Formula	Space group	System	Method	Remark	Result
Pt$_{7}$I$_{8}$Br$_{6}$	Cmce	temperature: 300	Boltzmann equation in r2SCAN+rVV10	without scattering by electrons	average lattice thermal conductivity at 300 K (r2SCAN) 0.46 W/mK; minimum over directions of the lattice thermal conductivity κ$_{l}$ at 300 K from r2SCAN Boltzmann transport 0.32 W/mK; κ$_{L}$,max/κ$_{L}$,min at 300 K (r2SCAN, BTE) 1.88
ZrSn$_{2}$O$_{6}$	Cmmm	temperature: 300	Boltzmann equation in r2SCAN	-	average lattice thermal conductivity at 300 K (r2SCAN) 25.1 W/mK; minimum over directions of the lattice thermal conductivity κ$_{l}$ at 300 K from r2SCAN Boltzmann transport 20.38 W/mK; κ$_{L}$,max/κ$_{L}$,min at 300 K (r2SCAN, BTE) 1.64; average phonon linewidth-to-frequency ratio at 300 K from the Boltzmann transport equation with r2SCAN 1.12 %; ratio of coherence conductivity κ$_{c}$ to total lattice thermal conductivity κ$_{L}$ at 300 K (BTE with the r2SCAN functional) 2.76 %
antifluorite sodium oxide	-	temperature: 300	Boltzmann equation in r2SCAN	-	average lattice thermal conductivity at 300 K (r2SCAN) 9.94 W/mK; minimum over directions of the lattice thermal conductivity κ$_{l}$ at 300 K from r2SCAN Boltzmann transport 9.94 W/mK; κ$_{L}$,max/κ$_{L}$,min at 300 K (r2SCAN, BTE) 1.00; average phonon linewidth-to-frequency ratio at 300 K from the Boltzmann transport equation with r2SCAN 4.60 %; ratio of coherence conductivity κ$_{c}$ to total lattice thermal conductivity κ$_{L}$ at 300 K (BTE with the r2SCAN functional) 3.00 %
NiPd$_{3}$O$_{8}$	R-3m	temperature: 300	Boltzmann equation in r2SCAN	-	average lattice thermal conductivity at 300 K (r2SCAN) 78.8 W/mK; minimum over directions of the lattice thermal conductivity κ$_{l}$ at 300 K from r2SCAN Boltzmann transport 76.82 W/mK; κ$_{L}$,max/κ$_{L}$,min at 300 K (r2SCAN, BTE) 1.04; average phonon linewidth-to-frequency ratio at 300 K from the Boltzmann transport equation with r2SCAN 0.20 %; ratio of coherence conductivity κ$_{c}$ to total lattice thermal conductivity κ$_{L}$ at 300 K (BTE with the r2SCAN functional) 0.00 %
Ba$_{4}$Ca$_{2}$LaAgHf$_{8}$O$_{24}$	Pm	temperature: 300	Boltzmann equation in r2SCAN	-	average lattice thermal conductivity at 300 K (r2SCAN) 1.7 W/mK; minimum over directions of the lattice thermal conductivity κ$_{l}$ at 300 K from r2SCAN Boltzmann transport 1.41 W/mK; κ$_{L}$,max/κ$_{L}$,min at 300 K (r2SCAN, BTE) 1.33; mode-averaged phonon linewidth normalized by frequency at 300 K with the r2SCAN meta-GGA 4.3 %; ratio of coherence conductivity κ$_{c}$ to total lattice thermal conductivity κ$_{L}$ at 300 K (BTE with the r2SCAN functional) 44.87 %
zinc-blende cadmium oxide	-	temperature: 300	Boltzmann equation in r2SCAN	without scattering by electrons	average lattice thermal conductivity at 300 K (r2SCAN) 15.7 W/mK; minimum over directions of the lattice thermal conductivity κ$_{l}$ at 300 K from r2SCAN Boltzmann transport 15.72 W/mK; κ$_{L}$,max/κ$_{L}$,min at 300 K (r2SCAN, BTE) 1.00
Ta$_{9}$Os$_{8}$AuSn$_{3}$Sb$_{6}$	P31m	temperature: 300	Boltzmann equation in r2SCAN	-	average lattice thermal conductivity at 300 K (r2SCAN) 13.5 W/mK; minimum over directions of the lattice thermal conductivity κ$_{l}$ at 300 K from r2SCAN Boltzmann transport 13.40 W/mK; κ$_{L}$,max/κ$_{L}$,min at 300 K (r2SCAN, BTE) 1.02; average phonon linewidth-to-frequency ratio at 300 K from the Boltzmann transport equation with r2SCAN 0.30 %
LaHfTaO$_{6}$	Pna2$_{1}$	temperature: 300	Boltzmann equation in r2SCAN	-	average lattice thermal conductivity at 300 K (r2SCAN) 6.49 W/mK; minimum over directions of the lattice thermal conductivity κ$_{l}$ at 300 K from r2SCAN Boltzmann transport 5.40 W/mK; κ$_{L}$,max/κ$_{L}$,min at 300 K (r2SCAN, BTE) 1.50; mode-averaged phonon linewidth normalized by frequency at 300 K with the r2SCAN meta-GGA 1.7 %; ratio of coherence conductivity κ$_{c}$ to total lattice thermal conductivity κ$_{L}$ at 300 K (BTE with the r2SCAN functional) 8.00 %
YAlTeO$_{6}$	P312	temperature: 300	Boltzmann equation in r2SCAN	-	average lattice thermal conductivity at 300 K (r2SCAN) 12.6 W/mK; minimum over directions of the lattice thermal conductivity κ$_{l}$ at 300 K from r2SCAN Boltzmann transport 10.82 W/mK; κ$_{L}$,max/κ$_{L}$,min at 300 K (r2SCAN, BTE) 1.24; average phonon linewidth-to-frequency ratio at 300 K from the Boltzmann transport equation with r2SCAN 0.91 %; ratio of coherence conductivity κ$_{c}$ to total lattice thermal conductivity κ$_{L}$ at 300 K (BTE with the r2SCAN functional) 1.36 %
Cs4Sn2Br3Cl9	P4mm	temperature: 300	Boltzmann equation in r2SCAN	-	average lattice thermal conductivity at 300 K (r2SCAN) 0.39 W/mK; κ$_{L}$,max/κ$_{L}$,min at 300 K (r2SCAN, BTE) 1.18; average phonon linewidth-to-frequency ratio at 300 K from the Boltzmann transport equation with r2SCAN 6.48 %; ratio of coherence conductivity κ$_{c}$ to total lattice thermal conductivity κ$_{L}$ at 300 K (BTE with the r2SCAN functional) 25.34 %
BeGa$_{2}$GeN$_{4}$	P-42m	temperature: 300	Boltzmann equation in r2SCAN	-	average lattice thermal conductivity at 300 K (r2SCAN) 81.9 W/mK; minimum over directions of the lattice thermal conductivity κ$_{l}$ at 300 K from r2SCAN Boltzmann transport 79.55 W/mK; κ$_{L}$,max/κ$_{L}$,min at 300 K (r2SCAN, BTE) 1.09; average phonon linewidth-to-frequency ratio at 300 K from the Boltzmann transport equation with r2SCAN 0.29 %; ratio of coherence conductivity κ$_{c}$ to total lattice thermal conductivity κ$_{L}$ at 300 K (BTE with the r2SCAN functional) 0.12 %